First-principles data

1. Ba2Hg5Sn3 (Ibam): r2SCAN+rVV10 (remark: 38% if the elements aren't told apart) share of the equilibrium shape on its main form of face 25 %
2. tetragonal Y₂SiS (I4₁/amd): r²SCAN (remark: 95% if the elements aren't told apart) share of the equilibrium shape on its main form of face 62 %
3. triclinic Ag₃V₄O₁₂ (P1): r²SCAN share of the equilibrium shape on its main form of face 30 %
4. HgZnSn2As4 (I-4): r2SCAN+rVV10 (remark: 39% if the elements aren't told apart) share of the equilibrium shape on its main form of face 28 %
5. tetragonal ordered Ta₀.₃₇₅Nb₀.₆₂₅ (P4/mmm): r²SCAN (remark: 53% if the elements aren't told apart) share of the equilibrium shape on its main form of face 34 %
6. monoclinic Sc₃SbSe₂ (C2/c): r²SCAN (remark: 100% if the elements aren't told apart) share of the equilibrium shape on its main form of face 67 %
7. Sc3As2Se (Immm): r²SCAN (remark: 100% if the elements aren't told apart) share of the equilibrium shape on its main form of face 66 %
8. orthorhombic Co₇Ni₅ (Pmm2): r²SCAN (remark: 59% if the elements aren't told apart) share of the equilibrium shape on its main form of face 33 %
9. orthorhombic W₂Mo₃Si₃ (Ibam): r²SCAN (remark: 26% if the elements aren't told apart) share of the equilibrium shape on its main form of face 15 %
10. orthorhombic ScTi₃N₄ (Cmmm): r²SCAN (remark: 100% if the elements aren't told apart) share of the equilibrium shape on its main form of face 66.6 %
11. Hf4NbN5 (I4/m): r²SCAN (remark: 100% if the elements aren't told apart) share of the equilibrium shape on its main form of face 66 %
12. triclinic Hf₃SnO₈ (P1): r²SCAN share of the equilibrium shape on its main form of face 23 %, flatness of the equilibrium shape 1.15
13. MgZn2Te3 (Cc): r2SCAN+rVV10 share of the equilibrium shape on its main form of face 33 %, sphericity of the equilibrium shape 0.90
14. orthorhombic V₅Ru (Cmmm): r²SCAN (remark: 46% if the elements aren't told apart) share of the equilibrium shape on its main form of face 22 %
15. tetragonal V₇Ga (I4/mmm), face: (0 0 1): PBEsol (remark: 30% if the elements aren't told apart) share of the equilibrium shape on its main form of face 16 %
16. trigonal Li₉AgCd₂ (P3̄m1): r2SCAN+rVV10 (remark: 34% if the elements aren't told apart) share of the equilibrium shape on its main form of face 26 %
17. orthorhombic CoNi₂ (Immm): r²SCAN (remark: 63% if the elements aren't told apart) share of the equilibrium shape on its main form of face 33 %
18. orthorhombic HfTa₂C₃ (Immm): r²SCAN (remark: 100% if the elements aren't told apart) share of the equilibrium shape on its main form of face 66.8 %
19. monoclinic CuNbO₃ (C2/m), face: (0 0 1): r2SCAN+U share of the equilibrium shape on its main form of face 46 %, flatness of the equilibrium shape 1.056, sphericity of the equilibrium shape 0.89, formation energy of a 5 nm particle -2.172 eV per atom, share of the equilibrium shape on {001} 6 %
20. orthorhombic Mn₃FeGe₂ (Ibam): r²SCAN (remark: 55% if the elements aren't told apart) share of the equilibrium shape on its main form of face 30 %
21. monoclinic Cu₂ZnSnTe₂Se₂ (C2): r2SCAN+rVV10 (remark: 35% if the elements aren't told apart) share of the equilibrium shape on its main form of face 19 %
22. monoclinic Sc₃Bi₂Te (C2/m): r²SCAN (remark: 100% if the elements aren't told apart) share of the equilibrium shape on its main form of face 67 %
23. rhombohedral ordered CaMg₀.₅Zn₁.₅ (R3̄m): r2SCAN+rVV10 (remark: 32% if the elements aren't told apart) share of the equilibrium shape on its main form of face 21 %
24. Cu3GaS4 (I-42m): r2SCAN+rVV10 (remark: 74% if the elements aren't told apart) share of the equilibrium shape on its main form of face 53 %